{"compound": "TaGeSi", "space_group": "I4mm", "method": "r2SCAN meta-GGA", "volume [A^3/atom]": 15}
{"compound": "BaSrHf2O6", "space_group": "Imm2", "system": "at 20 GPa", "method": "PET-OMAD-S (machine-learned potential)", "volume [A^3/atom]": 13}
{"compound": "orthorhombic MgSiN2", "space_group": "Pna21", "system": "+2% biaxial strain in the (010) plane", "method": "RPBE", "electron band mass [m_e]": 0.35}
{"compound": "HgCl2", "system": "sheet", "method": "HSE06@PBE", "calculated min. direct gap [eV]": 3.818}